Simulation summary

vdW-DF3-opt2 run on Pd2Se3 [Pmmn] finished: calculated density = 6.35 g/cm³, energy relative to competing phases = 63 meV per atom, density of states at the Fermi level = 0.13 per eV per atom
r2SCAN run on V6FeAl [Pm-3] finished: calculated density = 6.18 g/cm³, energy relative to competing phases = 48 meV per atom, cohesive energy E_c = 4.65 eV atom⁻¹, density of states at the Fermi level = 0.62 per eV per atom
r2SCAN run on InY3N [Cmcm] finished: calculated density = 5.73 g/cm³, energy relative to competing phases = 110 meV per atom, cohesive energy E_c = 4.98 eV atom⁻¹, density of states at the Fermi level = 0.39 per eV per atom
r²SCAN+rVV10 run on CuAg2PTe4 [I-4] finished: calculated density = 6.04 g/cm³, energy relative to competing phases = 88 meV per atom, cohesive energy E_c = 2.99 eV atom⁻¹
r2SCAN run on Zr3YN [Pm-3m] finished: calculated density = 6.25 g/cm³, energy relative to competing phases = 195 meV per atom, cohesive energy E_c = 5.83 eV atom⁻¹, density of states at the Fermi level = 0.95 per eV per atom
r²SCAN+rVV10 run on Al5Sb3Te3 [Cm] finished: calculated density = 4.41 g/cm³, energy relative to competing phases = 17 meV per atom, cohesive energy E_c = 3.50 eV atom⁻¹
r2SCAN run on V2TaC [P63/mmc] finished: calculated density = 9.62 g/cm³, energy relative to competing phases = 174 meV per atom, cohesive energy E_c = 6.55 eV atom⁻¹, density of states at the Fermi level = 1.04 per eV per atom
r²SCAN+U run on Ba7W16O48Te [P1] finished: calculated density = 7.18 g/cm³, energy relative to competing phases = 116 meV per atom
r2SCAN run on YCo3B2 [P6/mmm] finished: calculated density = 7.40 g/cm³, energy relative to competing phases = 34 meV per atom, cohesive energy E_c = 5.52 eV atom⁻¹, density of states at the Fermi level = 0.32 per eV per atom
r2SCAN run on Bi2Mn2O7 [I-42d] finished: calculated density = 8.09 g/cm³, cohesive energy E_c = 4.47 eV atom⁻¹
HSE06 run on Mg32C15Sb [Im-3m] finished: calculated density = 2.68 g/cm³, energy relative to competing phases = 286 meV per atom
r2SCAN run on GaRu32Mg31P32 [Cm] finished: calculated density = 6.00 g/cm³, energy relative to competing phases = 11 meV per atom, cohesive energy E_c = 4.49 eV atom⁻¹, density of states at the Fermi level = 0.39 per eV per atom
r2SCAN run on Na2W2O7 [Cmc21] finished: calculated density = 6.32 g/cm³, energy relative to competing phases = 9 meV per atom, cohesive energy E_c = 5.78 eV atom⁻¹
r2SCAN run on Hf20V20C30F [C2/m], no spin finished: calculated density = 9.71 g/cm³, cohesive energy E_c = 7.20 eV atom⁻¹, density of states at the Fermi level = 0.374 per eV per atom
r2SCAN run on Zr2Te [Pnma] finished: calculated density = 7.45 g/cm³, energy relative to competing phases = 1 meV per atom, cohesive energy E_c = 5.29 eV atom⁻¹, density of states at the Fermi level = 0.63 per eV per atom
r²SCANh run on GaHg17Mg18S36 [C2] finished: calculated density = 4.86 g/cm³, energy relative to competing phases = 49 meV per atom
r2SCAN run on TaScB3 [Cmcm] finished: calculated density = 8.24 g/cm³, energy relative to competing phases = 17 meV per atom, cohesive energy E_c = 7.00 eV atom⁻¹, density of states at the Fermi level = 0.27 per eV per atom
r²SCAN+rVV10 run on GdTa3O9 [P21/m] finished: calculated density = 8.68 g/cm³, energy relative to competing phases = 0 meV per atom, cohesive energy E_c = 7.57 eV atom⁻¹
r2SCAN run on Ga2Li2GeS6 [Fdd2] finished: calculated density = 2.89 g/cm³, energy relative to competing phases = 33 meV per atom, cohesive energy E_c = 3.71 eV atom⁻¹
r2SCAN run on WGa4Mg3Ag8F28 [Pm] finished: calculated density = 5.60 g/cm³, energy relative to competing phases = 131 meV per atom, cohesive energy E_c = 4.04 eV atom⁻¹
r2SCAN run on delta-Ni3Nb finished: calculated density = 9.28 g/cm³, energy relative to competing phases = -79 meV per atom, cohesive energy E_c = 5.38 eV atom⁻¹, density of states at the Fermi level = 0.63 per eV per atom
r²SCAN+rVV10 run on aluminum sulfide [R-3c] finished: calculated density = 2.92 g/cm³, energy relative to competing phases = 27 meV per atom, cohesive energy E_c = 4.57 eV atom⁻¹ [experiment: density = 2.36 g/cm³ (γ); Al2S3 (P61): cohesive energy = 4.59 eV per atom (heats of formation)]
r²SCANh run on Ti16BeZn15O48 [R3] finished: calculated density = 5.18 g/cm³, energy relative to competing phases = 49 meV per atom
r2SCAN run on half-Heusler FeTiSb, without spin polarization finished: calculated density = 7.32 g/cm³, cohesive energy E_c = 4.18 eV atom⁻¹, density of states at the Fermi level = 2.21 per eV per atom